First-principles data

crystal & system & functional & remark & quadrupolar coupling C_Q(²H) [MHz] & quadrupolar asymmetry parameter η$_Q$ \\
\hline
amorphous In-Zn mixed oxide with a molar In-to-Zn ratio of 1:5 & H atom (neighbours Zn at 1.64 Å (which has 4 O), Zn at 1.66 Å (3 O); nearest O at 2.38 and 2.42 Å) at interstitial H (charge -1; as H on metal; nearest metals Zn at 1.6 Å, Zn at 1.7 Å, Zn at 2.7 Å, Zn at 2.7 Å and Zn at 2.8 Å) & HSE06 on r2SCAN geometries & such values missed their lab check, which had only other elements; a learned potential made the glass; usually not the lowest form at this charge; the sign means little, as η is near 1 & 0.048 & 0.98 \\
amorphous In-Zn mixed oxide with a molar In-to-Zn ratio of 1:2 & H atom (neighbours Zn at 1.68 Å (which has 3 O), Zn at 1.74 Å (4 O), In at 1.95 Å (3 O); nearest O at 2.49 and 2.65 Å) at an O vacancy holding two H (charge 0; as two H on metals; the missing O was bonded to 4 In; nearest metals In at 2.3 Å, In at 2.6 Å, In at 2.6 Å, In at 2.8 Å and Zn at 3.0 Å) & HSE06 on r2SCAN geometries & such values missed their lab check, which had only other elements; a learned potential made the glass & -0.058 & 0.21 \\
amorphous Ga-Zn oxide (Ga:Zn = 2:1) & H atom (of a hydroxyl; nearest O at 0.983 and 2.01 Å; its O has Ga at 1.94 Å (which has 5 O), Ga at 2.01 Å (5 O)) at interstitial H (charge +1; as a hydroxyl; nearest metals Ga at 2.4 Å, Ga at 2.5 Å, Zn at 2.8 Å, Zn at 2.9 Å and Zn at 3.3 Å) & LAK on r2SCAN geometries & such values missed their lab check, which had only other elements; a learned potential made the glass; includes a lasting rearrangement of the glass & 0.241 & 0.07 \\
amorphous In-Ga mixed oxide with a molar In-to-Ga ratio of 3:1 & H atom (neighbours In at 1.89 Å (which has 5 O), In at 2.04 Å (5 O); nearest O at 2.52 and 2.67 Å) at interstitial H (charge -1; as H on metal; nearest metals In at 1.9 Å, In at 2.0 Å, Ga at 2.8 Å, Ga at 3.2 Å and In at 3.4 Å) & HSE06 on r2SCAN geometries & such values missed their lab check, which had only other elements; a learned potential made the glass; usually not the lowest form at this charge & 0.063 & 0.05 \\